Calculated properties

Compound	Space group	Case	Theory	Remark	Result
B₄NP₂As	P3m1, no. 156	at 7.5 GPa	r2SCAN	-	volumetric strain -3.840 %
Ge₃Si₄C₅	P3m1, no. 156	-	HSE06	doubtful: it includes the strain energy of another functional's geometry	E_form 0.69 eV per atom
calcium hydride	Fm3̄m, no. 225	-0.5% biaxial strain parallel to (001)	LDA	-	strain energy 0.288 meV atom⁻¹; mean in-plane normal stress in the tension-positive convention -0.561 GPa
In₂ZrI₆	P3̄1m, no. 162	at 3 GPa	LDA	-	theoretical E_g 0.29 eV
W₄SeTe₇	Pm, no. 6	uniaxial strain ∥ [100]: +1.6%	HSE06@PBE	-	theoretical E_g^dir 1.155 eV
AgCuTeO₄	I4̄, no. 82	-	MACE-MPA-0 (machine-learned potential)	doubtful: it relaxed to a cell whose proportions differ from the given one's by over 8%	average volume per atom 16.6 A^3/atom
Cu₄As₆N₁₂O	I4̄3m, no. 217	-	LDA	-	density of states within about 0.4 eV of the Fermi energy 0.608 states/eV per atom; DOS spin polarization near E_F -17.98 %; largest on-site spin moment 0.314 μB
Ta₃O₈	Pmma, no. 51	-	r2SCAN	-	density of states within about 0.4 eV of the Fermi energy 0.410 states/eV per atom
platinum	R3̄m, no. 166	+1% biaxial strain parallel to (0001)	optB88-vdW	-	density of states within about 0.2 eV of the Fermi energy 1.913 states/eV per atom; average Fermi velocity 3.328 10⁵ m/s
W₂VSnSe₈	P3m1, no. 156	-	LDA	-	net spin moment 0.07 μB/atom
Sc₂PBi	P6₃/mmc, no. 194	-	r2SCAN	-	density of states within about 0.2 eV of the Fermi energy 0.426 states/eV per atom; G_VRH 39.29 GPa; VRH-averaged elastic modulus E 101.2 GPa; elastic stiffness constant C11 111.1 GPa; elastic stiffness constant C12 46.99 GPa; elastic stiffness constant C13 71.74 GPa
AgBi2PSe2	I-4m2	-	r2SCAN+rVV10	-	density of states within about 0.2 eV of the Fermi energy 0.248 states/eV per atom
C₆H₁₁NO₅	P1, no. 1	at 2 GPa	rVV10	-	theoretical E_g 4.58 eV
Pb₃F₄Br₂	P3̄m1, no. 164	-	PBEsol	-	elastic stiffness constant C33 16.18 GPa; elastic stiffness constant C44 4.83 GPa
Hf₃TiC₃N	Amm2, no. 38	-	BEEF-vdW	-	average volume per atom 11.8 A^3/atom
iodine trifluoride	P1̄, no. 2	-	HSE06+D3	-	average F-site bond length (first coordination sphere) 2.087 angstrom
CdHgSe₂	P4/mmm, no. 123	at the lattice parameters of CdHgS₂	HSE03	-	density of states within about 0.2 eV of the Fermi energy 0.210 states/eV per atom; average Fermi velocity 7.322 10⁵ m/s
MnP-type ruthenium monophosphide	-	at 8 GPa	r2SCAN	-	longest P bond length in the first coordination shell 2.699 angstrom; volumetric strain -3.575 %
HfCoGe	Pnma, no. 62	uniaxial strain ∥ [010]: +0.5%	r2SCAN	-	density of states within about 0.4 eV of the Fermi energy 0.659 states/eV per atom; strain energy 0.247 meV atom⁻¹; axial stress under uniaxial loading (tensile positive) 1.020 GPa
TiNb2MoS8	Imm2	at 1.5 GPa	r2SCAN+D3(BJ)	-	density of states within about 0.4 eV of the Fermi energy 0.607 states/eV per atom
FrCs₃H₄O₄	P1, no. 1	P1-ordered, unlike-pair fraction 50%	PBEsol	-	average volume per atom 17.8 A^3/atom
CH₆F₆N₃As	R3̄m, no. 166	at 4.5 GPa	r2SCAN+rVV10	-	average volume per atom 8.0 A^3/atom
FePd₇	Fm3̄m, no. 225	+2.25% biaxial strain parallel to (110)	MEAM (force field)	-	strain energy 11.10 meV atom⁻¹; mean in-plane normal stress in the tension-positive convention 5.381 GPa
WAu₄	I4/mmm, no. 139	-	PBEsol+SOC	-	E_form 0.15 eV per atom